HSE06 run on CoCu (space group P3m1), point defect Fe(Co) (site 5 of 7), 14.3% Fe substitution finished: density of states N(E) averaged over approximately EF ± 0.4 eV = 0.308 states/eV per atom, electron spin polarization in an energy window around EF = -28.97 %, net spin magnetization integrated over the cell = 14.12 μ_B, highest spin moment of any atom = 3.058 μ_B
r2SCAN+rVV10 run on Hf3Ir5B2 (space group P4/mbm), Fe substituting for Ir (4-fold site), 1 in 20 finished: density of states N(E) averaged over approximately EF ± 0.4 eV = 0.277 states/eV per atom
r2SCAN-L run on Rh2PtIn (space group I4/mmm), Cd substituting for In, 1 in 8 finished: density of states N(E) averaged over approximately EF ± 0.4 eV = 1.109 states/eV per atom
PBEsol run on Au₃Cu₅Sn₈ (space group P3̄m1), point defect Cu(Au)× (site 1 of 2), 48-atom supercell finished: density of states N(E) averaged over approximately EF ± 0.4 eV = 0.343 states/eV per atom
r2SCAN+SOC run on Nb₅Si₃ (space group P6₃/mcm), point defect Hf(Nb) (8-fold site), 5% Hf substitution finished: density of states N(E) averaged over approximately EF ± 0.4 eV = 0.677 states/eV per atom
PBEsol run on LaY₄Se₅ (space group R3̄m), point defect V(Se)× (site 3 of 3), 30-atom supercell finished: density of states N(E) averaged over approximately EF ± 0.4 eV = 0.518 states/eV per atom
SG4 run on Ti₂GaN (space group P6₃/mmc), point defect Pb(Ti), 1 out of 16 finished: density of states N(E) averaged over approximately EF ± 0.4 eV = 0.456 states/eV per atom
optB88-vdW run on BaAu₄In₆ (space group P6̄m2), point defect Hᵢ×, 33-atom supercell finished: density of states N(E) averaged over approximately EF ± 0.4 eV = 0.360 states/eV per atom
LDA run on SrMgAl₄ (space group P3̄m1) (remark: doubtful) finished: density of states N(E) averaged over approximately EF ± 0.4 eV = 0.503 states/eV per atom
PBEsol run on Sr₂MgIn₇ (space group P4̄m2), point defect Sr(Mg)×, 40-atom supercell finished: density of states N(E) averaged over approximately EF ± 0.4 eV = 0.343 states/eV per atom
HSEsol run on Sr2Mg6Sn3 (space group P31m), neutral Mg-on-Sn antisite, 33-atom cell finished: density of states N(E) averaged over approximately EF ± 0.4 eV = 0.305 states/eV per atom
PBEsol run on B20 NiSi (space group P213), Ti substituting for Si, 1 in 16 finished: density of states N(E) averaged over approximately EF ± 0.4 eV = 0.439 states/eV per atom
HSE06 run on CaHfIr (space group P4/nmm), point defect Ta(Hf), 1 out of 8 finished: density of states N(E) averaged over approximately EF ± 0.4 eV = 0.737 states/eV per atom
HSE06 run on PdPtPTe₃ (space group C2/m) finished: density of states N(E) averaged over approximately EF ± 0.4 eV = 0.286 states/eV per atom
r²SCAN run on CaZr₃N₄ (space group P6₃/mmc) finished: density of states N(E) averaged over approximately EF ± 0.4 eV = 0.250 states/eV per atom
PBEsol run on Zr₂MoN₃ (space group C2/m), point defect V(Zr)× (site 1 of 2), 36-atom supercell finished: density of states N(E) averaged over approximately EF ± 0.4 eV = 0.342 states/eV per atom
r²SCAN run on Ca₂Pd₃Bi (space group R3̄m), point defect Sr(Ca), 25% Sr substitution finished: density of states N(E) averaged over approximately EF ± 0.4 eV = 0.430 states/eV per atom
r²SCAN run on Zr₄Co₃NiSi₄ (space group Pm) finished: density of states N(E) averaged over approximately EF ± 0.4 eV = 0.652 states/eV per atom, excess enthalpy over a mechanical mixture of Pnma ZrCoSi and Pnma ZrNiSi = 6.013 meV atom⁻¹
AM05 run on beta-Ti3Au (space group Pm-3n), V substituting for Au, 1 in 8 finished: density of states N(E) averaged over approximately EF ± 0.4 eV = 1.284 states/eV per atom
r²SCAN run on Y₂MnAuC (space group P4/mmm), point defect N(C), 1 out of 6 finished: density of states N(E) averaged over approximately EF ± 0.4 eV = 0.440 states/eV per atom, net spin magnetization integrated over the cell = 0.000 μ_B
LDA run on TiNbZn₄ (space group F4̄3m) finished: density of states N(E) averaged over approximately EF ± 0.4 eV = 0.987 states/eV per atom
r²SCAN run on SrHf₂N₃ (space group Immm) finished: density of states N(E) averaged over approximately EF ± 0.4 eV = 0.252 states/eV per atom
r²SCAN run on Fe2Ni10AsP (space group I4/mmm) finished: density of states N(E) averaged over approximately EF ± 0.4 eV = 0.492 states/eV per atom, electron spin polarization in an energy window around EF = -31.01 %, highest spin moment of any atom = 3.354 μ_B
r2SCAN+D3(BJ) run on Ag₂₃AuSn₈ (space group P4/mmm) (remark: doubtful) finished: density of states N(E) averaged over approximately EF ± 0.4 eV = 0.275 states/eV per atom